First-principles data

HISS gives Ba₂GaAl in #160 an electronic density of states near the Fermi level (within about 0.4 eV) of 0.588 states/eV per atom.

DFT (r2SCAN) gives a (001)-oriented V₃Ru surface in #63 (slab thickness = 4.2 Å) an electronic density of states near the Fermi level (within about 0.2 eV) of 1.391 states/eV per atom.

PET-OMat-S (machine-learned potential) predicts that Ag3Zn3Al in P63/m has an E_form of -0.1 eV/atom.

hybrid DFT (HSE06) gives a (101̄0)-oriented Sc₂GeSe surface in #166 (slab thickness = 4.4 Å) (remark: doubtful: it includes the strain energy of another functional's geometry) a surface energy of 1.1 J/m².

DFT (r2SCAN) predicts that a (100)-oriented BaAg₂Sn₂ surface in #139 (slab thickness = 4.8 Å) has a surface energy of 0.7 J/m².

hybrid DFT (HSE06) gives a neutral S-on-Sn antisite (site 1 of 3) in Pb2Sn3HgS6 in P1 (36-atom cell, from the pure elements) (remark: doubtful: it includes the strain energy of another functional's geometry) a formation energy E_f of 0.8 eV.

DFT-PBEsol predicts that Y6Ga2Al in P-62m has an incompressibility of 57 GPa.

DFT (r2SCAN) predicts that Ca5LaAg4Ga2 in I4mm (far pair) has an electronic density of states near the Fermi level (within about 0.4 eV) of 0.627 states/eV per atom.